## monoclinic intermetallic Ca2Cu2Ga (space group No. 15)
r²SCAN+D3(BJ) results
calculated band gap: 0.00 eV

## Cs3RbCd4O2Se4 (space group P1)
PBEsol results
calculated band gap: 1.42 eV

## intermetallic PtAuGa2, slab model of the (110) surface, slab thickness of about 9 Å, surface indexed in the ordered cell
HSE06 results
calculated band gap: 0.00 eV

## half-Heusler VRuSb (space group F-43m), (110) surface, 10.6 Å film
PBEsol results
remark: doubtful: the gap is so narrow that the bands may be crossed or inverted
calculated band gap: 0.03 eV

## 2H-YCuO2 (space group P63/mmc)
PBEsol results
calculated band gap: 2.67 eV
expt.: YCuO2 (phase not stated): optical gap = 3.5 eV

## triclinic strontium calcium silver oxide (SrCaAg2O4) (space group No. 2)
HSE06 results
calculated band gap: 1.53 eV

## tetragonal intermetallic TiTa2 (space group No. 139)
HSE06 results
calculated band gap: 0.00 eV

## monoclinic barium iridium oxide (Ba6IrO2) (space group No. 12)
r²SCAN results
calculated band gap: 0.00 eV

## BaGeAs (space group P-6m2)
r²SCAN+SOC results
calculated band gap: 0.00 eV

## GaAs (space group P42/mnm)
HSE06 results
calculated band gap: 1.37 eV
expt.: GaAs (phase not stated): band gap = 1.42 eV (298 K, direct, intrinsic)

## CaBiS2Br (space group C2/m), (010) surface, 8.0 Å film
HSE12 results
calculated band gap: 3.35 eV

## monoclinic radium sulfide (RaS2) (space group No. 15), (010) slab, slab thickness = 9.6 Å
HSE12s results
calculated band gap: 2.76 eV